DFT results

r2SCAN run on Ti3V3C5 in Cm, #8 finished: computed band gap = 0.00 eV